CHNC_ads on iridium (111) / RPBE//rev-vdW-DF2 (remark: the same calculation in rev-vdW-DF2 missed its lab check) / ΔE_f (vs. CH4(g), NH3(g), H2(g)): 4.32 eV